Computed values

crystal, space group, system, experiment, method, remark, average electron effective mass [mₑ]
alpha-quartz SiO₂, -, "(0001) biaxial strain, ε∥ = +2.4%, ε⊥ = 0", "SiO2 (amorphous): electron mass = 0.5 m_e (film, tunnelling effective mass, thermally grown thin oxide, Fowler-Nordheim tunnelling)", PBE, -, 0.51
Cd2SSe, P3m1, -1% biaxial strain in the (0001) plane, -, PBE+D4, -, 0.08
tetragonal HfTiZr₂S₈, "I-42m, No. 121", -, -, TASK, doubtful, 0.58
cubic AgTaO₃, -, "(001) biaxial strain, ε∥ = -3%, ε⊥ = 0", -, LDA, -, 0.34
AlAs, -, "+1.5% [111] uniaxial strain, lateral dimensions fixed", "unstrained AlAs (zincblende, F-43m): electron mass = 0.35 m_e (300 K)", RPBE, -, 0.33
tetragonal ScSn₂NbO₆, "P4/mmm, No. 123", -, -, r²SCAN, doubtful, 0.46
hexagonal La₂O₃, "P-3m1, No. 164", (0001) in-plane biaxial strain of -3%, -, PBEsol, -, 1.18
orthorhombic HfSnO₄, "Cmmm, No. 65", under uniaxial strain of -2% in the [010] direction, -, PBEsol, -, 0.33
monoclinic MgZn₃Se₄, "Cm, No. 8", -, -, PBE+D3, -, 0.11
orthorhombic PbSrHf₂O₆, "Amm2, No. 38", -, -, LDA, doubtful, 0.91
monoclinic CdSnO₂, "Pm, No. 6", -, -, rev-vdW-DF2, -, 0.59
orthorhombic Ta₂O₅, "Pmm2, No. 25", "-3.6% [010] uniaxial strain, lateral dimensions fixed", -, PBEsol, -, 0.61
monoclinic LiPSe₂, "Cc, No. 9", fixed LiAsSe₂ cell, -, PBE+D3, doubtful, 0.38
orthorhombic TiGeSi₂O₈, "Immm, No. 71", "(100) biaxial strain, ε∥ = +2%, ε⊥ = 0", -, rSCAN, -, 1.10
monoclinic Sc₂GaAlO₆, "Cm, No. 8", "+1.5% [100] uniaxial strain, lateral dimensions fixed", -, optB88-vdW, -, 0.60
rhombohedral MgZnSn₂O₆, "R3, No. 146", -, -, PBE, -, 0.23